## tetragonal K2N4TiW (I-4), neutral potassium vacancy defect (Vac_K) (site 1 of 2), 40-atom cell
r2SCAN results
remark: doubtful: the moment doesn't fit the electron count, so bands are partly filled on this k-mesh
total spin magnetic moment of the cell: 0.850 Bohr magnetons
max. atomic spin moment ms: 0.055 Bohr magnetons

## orthorhombic Si3Ti2V (Amm2)
LDA results
remark: doubtful: it includes the strain energy of another functional's geometry
formation energy per atom: -0.56 eV atom⁻¹